Simulation summary

| compound | space group | theory | workfunction [eV] |
|---|---|---|---|
| ThYB5(1 1 -1) | P21/c, monoclinic | r2SCAN | 2.72 |